DFT-LDA gives Ti4B2SnPb [P2/m] (on the lattice of Ti4C2SnPb) a density of states within about 0.2 eV of the Fermi energy of 0.318 states/eV per atom.
AM05 predicts that LaZr [Pm-3m] (using the LaIn cell parameters) has a density of states within about 0.2 eV of the Fermi energy of 1.645 states/eV per atom and an average vF of 2.800 10⁵ m/s.